Calculated properties

1. hexagonal C (0001)/rhombohedral MgCN$_2$ (01$\bar{1}$2) interface: r²SCAN+rVV10 minimum interfacial distance 3.10 angstrom, interfacial dipole shift -0.178 eV
2. Fm-3m Pt(110) on Pm-3m PrHg(110), fit 2: r²SCAN+rVV10 W$_{sep}$ 4.51 J m-2, minimum interfacial distance 2.77 angstrom, work function difference (film minus the substrate) 2.12 eV
3. orthorhombic BaPd (010)/rhombohedral MgCN$_2$ (01$\bar{1}$2) interface: r²SCAN+rVV10 (remark: this method failed a lab check: work of separation) W$_{sep}$ 0.396 J m-2
4. α-Tl (0001)/tetragonal Ti$_2$N (110) interface: r²SCAN+rVV10 W$_{sep}$ 2.62 J m-2, minimum interfacial distance 2.88 angstrom, work function difference (film minus the substrate) 0.314 eV
5. Si$_{1-x}$Ge$_x$ (x = 0.71875)/Si$_{1-x}$Ge$_x$ (x = 0.875) on a (001) Ge substrate: HSE06 + SOC conduction band offset (second layer relative to the first layer) 0.130 eV, valence band offset (first layer relative to the second layer) -0.0929 eV, computed bandgap of the first layer 0.774 eV, computed bandgap of the second layer 0.811 eV
6. hexagonal TaB$_2$ (10$\bar{1}$1)/cubic PbS (100) interface: r²SCAN+rVV10 minimum interfacial distance 1.91 angstrom, interfacial dipole shift 0.857 eV
7. ScZr (space group P-6m2): r2SCAN E$_{form}$ 0.03 eV atom⁻¹
8. rhombohedral RbHoSe$_2$ (0001)/cubic SrF$_2$ (111) interface: r²SCAN+rVV10 W$_{sep}$ 0.214 J m-2, minimum interfacial distance 3.06 angstrom, interfacial dipole shift -0.480 eV
9. hexagonal Dy (0001)/trigonal BiPO$_4$ (10$\bar{1}$0) interface: r²SCAN+rVV10 minimum interfacial distance 2.18 angstrom
10. Ba$_3$Ta$_2$O$_8$ (space group R$\bar{3}$m, No. 166): DD-r²SCANH with spin-orbit coupling computed E$_{gap}$ 7.51 eV
11. fcc Cu (100)/tetragonal Ba$_2$ZnN$_2$ (001) interface: r²SCAN+rVV10 (remark: this method failed a lab check: work of separation) W$_{sep}$ 1.05 J m-2
12. trigonal SrMg$_2$Sb$_2$ (0001)/rhombohedral Al$_2$O$_3$ (0001) interface: r²SCAN+rVV10 W$_{sep}$ 2.18 J m-2, minimum interfacial distance 2.23 angstrom, interfacial dipole shift 0.972 eV